Computed values

Hf2ZrBa3O9 (#164) by MACE-MPA-0 (machine-learned potential) (remark: without LO-TO splitting) -> maximum zone-center phonon frequency (no LO-TO splitting) 746 cm-1
BST 50/50 (#107), +1.2% isotropic strain within the (001) plane by rigid-ion Morse (force field) (remark: doubtful) -> average volume per atom 12.6 Å³/atom